With HSE06, we obtain for Au substituting for Ge (4-fold site) in titanite-type CaGe2O5 in C2/c (1 in 8) (remark: doubtful: two programs disagree under PBEsol) a ⟨d_NN⟩ (dopant site, 4-fold coordination) of 1.962 Å.
With r2SCAN, we obtain for Mg2Zn3Se2Te3 (11-20) in R3m, rhombohedral (6.4 Å thick layer) a surface formation energy of 0.4 J/m2.
With r2SCAN, we obtain for HfGe2 (hafnium digermanide) in P3212, trigonal a unit cell dimension a of 5.102 Å and a c of 7.017 Å.
With HSE06, we obtain for ZnVF5 in C2/c, monoclinic a unit cell dimension a of 8.552 Å, a b lattice parameter of 6.166 Å, a c of 7.535 Å and an interaxial angle β in the conventional cell of 116.7 deg.
Calculations on a neutral Cu interstitial in MnS2O6F2 in P-3 (33-atom cell, from the pure elements) with r2SCAN+rVV10 (remark: doubtful) yield a formation energy of 2.1 eV.
Calculations on a Hf substitutional on W (Hf_W) in W2Fe3Si in P63/mmc, hexagonal (doped with 25% hafnium) with rev-vdW-DF2 yield a N(E) within ~0.4 eV of E_F of 1.101 states/eV per atom, a spin polarisation in the vicinity of the Fermi level of -23.38 %, a net spin magnetisation per cell of 7.525 μB and a highest spin magnetic moment among all atomic sites of 1.367 μB.
With BEEF-vdW, we obtain for Ir3Si in I4/mcm, tetragonal a N(E) within ~0.4 eV of E_F of 0.638 states/eV per atom.
With MACE-MPA-0 (machine-learned potential), we obtain for a neutral Hf interstitial (Hf_i) in Tl2PbHfS4 in C2/c, monoclinic (32 atoms per supercell, pure elements as reference) a formation energy of 0.9 eV.
With r2SCAN+D3(BJ), we obtain for Cs4RuO4 (100) in I4/m, tetragonal (12.8 Å thick layer) (remark: not the ground state) a magnetization M of 0.2 μB/atom.
With HSE06, we obtain for a neutral Ca antisite on the Ga site (Ca_Ga) in CaV2Ga4 in I4/mmm, tetragonal (28 atoms per supercell, pure elements as reference) (remark: doubtful: it includes the strain energy of another functional's geometry) a formation energy of 3.7 eV.
With r2SCAN, we obtain for a N substitutional on C (N_C) (next to 6 Ta) in Ta4VC5 in I4/mmm, tetragonal (1 of 25 replaced) (remark: doubtful: the cells may differ in a second way, such as a distortion that only some of them made, so their differences needn't come from the stated change) a substitutional energy of -0.9 eV.
Calculations on Pt3Ni2Al (010) in Cmmm, orthorhombic (5.8 Å thick layer) with PBEsol+DMFT yield a theoretical band gap E_g of 0.0 eV.
Calculations on Y substituting for Ba in Ba2LaRuO6 in R-3 (1 in 6) with PBEsol (remark: not the ground state) yield a theoretical largest spacing between adjacent energy levels near the Fermi level of 1.571 eV and a theoretical E_gap (HOMO-LUMO) of 0.000 eV.
With optB88-vdW, we obtain for CaYPd6 in P-6m2, hexagonal a N(E) within ~0.4 eV of E_F of 0.744 states/eV per atom.
Calculations on Ti9AlGa5 in Cm, monoclinic with PET-OMat-S (machine-learned potential) yield an arithmetic mean of the Voigt and Reuss shear moduli of 39.32 GPa, an E_VRH of 105.8 GPa, a highest phonon frequency at q = 0 for the cell used in the calculation of 326.1 cm^-1, a ΔE_mix vs. R-3m Ti3Al2 and R-3m Ti3Ga2 of -0.680 meV per atom, a Poisson's ratio (Voigt–Reuss–Hill average) of 0.345 and a longitudinal sound velocity v_l (polycrystalline) of 5.513 km/s.
With PBE0, we obtain for a neutral Ti antisite on the vanadium site (Ti_V) in TiVO3 in R32, rhombohedral (40 atoms per supercell) a theoretical largest spacing between adjacent energy levels near the Fermi level of 0.315 eV, a theoretical E_gap (HOMO-LUMO) of 0.000 eV, a net spin magnetisation per cell of 1 μB and a highest spin magnetic moment among all atomic sites of 2.321 μB.